Computed values

PET-MAD-S 1.6 (machine-learned potential) run on Y2CS in R-3m finished: bulk modulus B = 99 GPa
HISS run on Mg3PbH2 in Cmcm finished: bulk modulus B = 50 GPa
PET-OMat-S (machine-learned potential) run on Ta2MnAu9 in P4/mmm finished: bulk modulus B = 131 GPa
PET-OMat-S (machine-learned potential) run on SrPt3B in P4mm, cell parameters taken from CaPt3B finished: bulk modulus B = 184 GPa
PBEsol run on Cs2PdCdBr6 in I4/mmm finished: bulk modulus B = 18 GPa
HSE06 run on BiOF in R-3m finished: bulk modulus B = 61 GPa
r2SCAN+D3(BJ) run on HfZrTaS6 in Cm finished: bulk modulus B = 42 GPa
PBEsol run on Fe6GaMg in P4/mmm finished: bulk modulus B = 150 GPa